| Compound | Symmetry | System | Theory | Remark | Result |
|---|---|---|---|---|---|
| rutile GeO2 | P4_2/mnm, #136 | tantalum substituting for germanium (Ta_Ge), 1 in every 8 substituted | r2SCAN+D3(BJ)-ATM | - | substitution energy -2.17 eV |
| tetragonal MnFe2Ni (110) | P4mm, #99 | 5.2 Å thick layer | DFT (PBEsol) | doubtful | N(E) within ~0.2 eV of E_F 1.192 states/eV per atom; near-E_F spin polarization -38.30 % |
| rhombohedral Mn2FeTaO6 | R3, #146 | - | LAK | - | largest on-site spin moment 4.480 μB |
| tetragonal Zr4NiZn3 (110) | P4/mmm, #123 | 9.2 Å thick layer | DFT (r2SCAN) | - | E_vac − E_F 4.03 eV |
| monoclinic Sn8Ge4Pb3Si | Pm, #6 | - | PET-OMat-S (machine-learned potential) | - | max. Γ phonon freq. (computed cell) 285.0 1/cm; mixing enthalpy with respect to R-3m Sn2GeSi and R-3m Sn2GePb 2.112 meV atom⁻¹ |
| monoclinic wolframite ScNbO4 | - | - | hybrid DFT (HSE06) | - | shortest nearest-neighbor distance 1.872 Å |
| VTlF2 | - | (11-20)-oriented slab, slab thickness of about 10 Å, indexed in the ordered cell, Tl atoms nearest the surface replaced with In | DFT (r2SCAN) | - | net spin moment 0.76 μB per atom |
| rhombohedral Pd2AgSn4 (10-11) | R-3m, #166 | 3.7 Å thick layer | MACE-MPA-0 (machine-learned potential) | - | γ_surf 0.50 J/m² |